{"formula": "FeCo4Ni4 (001)", "sg": "I4/mmm, #139", "case": "5.2 Å thin film", "xc": "r2SCAN+rVV10", "magnetic moment [μB/atom]": 1.53}
{"formula": "Ca2MnI6", "sg": "R-3, #148", "case": "isolated sheet, 2 ML", "xc": "LDA", "magnetic moment [μB/atom]": 0.56}
{"formula": "VH4O2Cl2", "sg": "C2/m", "xc": "HSE06", "remark": "not the ground state", "magnetic moment [μB/atom]": 0.33}
{"formula": "Co3AgCu2 (11-20)", "sg": "P3m1, #156", "case": "7.7 Å thin film", "xc": "optB88-vdW", "magnetic moment [μB/atom]": 0.83}
{"formula": "Tl2ReCl6", "sg": "Fm-3m, #225", "xc": "r²SCAN", "remark": "not the ground state", "magnetic moment [μB/atom]": 0.33}
{"formula": "Fe5CoNi4", "case": "(110) film, about 8 Å thick ({310} on the underlying tetragonal axes)", "xc": "PBEsol", "magnetic moment [μB/atom]": 1.78}
{"formula": "Fe5Si", "sg": "P-3m1, #164", "xc": "HSE06", "magnetic moment [μB/atom]": 2.24}
{"formula": "ScInGaCrO6", "sg": "R3, #146", "xc": "r²SCAN", "magnetic moment [μB/atom]": 0.30}
{"formula": "U2AsN2 (11-20)", "sg": "P-3m1, #164", "case": "7.6 Å thin film", "xc": "PBEsol", "magnetic moment [μB/atom]": 0.53}
{"formula": "Fe2Co3Pd3", "sg": "P-1, #2", "xc": "HSE06", "magnetic moment [μB/atom]": 1.64}
{"formula": "NdAsO4", "sg": "I41/a", "xc": "HSE06", "magnetic moment [μB/atom]": 0.50}
{"formula": "Ir2Ni3", "sg": "R-3m", "xc": "PBEsol", "remark": "doubtful: two programs disagree under PBEsol", "magnetic moment [μB/atom]": 0.07}
{"formula": "FePt4", "sg": "I4/m", "xc": "TASK", "magnetic moment [μB/atom]": 0.98}
{"formula": "Zr2Fe3Si", "sg": "P63/mmc", "xc": "HSE06", "magnetic moment [μB/atom]": 0.87}
{"formula": "NbFeSe2", "sg": "P2_1/c, #14", "case": "isolated sheet, 2 ML", "xc": "GAM", "magnetic moment [μB/atom]": 0.51}
{"formula": "CuMoO4-III (100)", "sg": "P-1, #2", "case": "4.6 Å thin film", "xc": "PBEsol", "remark": "not the ground state", "magnetic moment [μB/atom]": 0.17}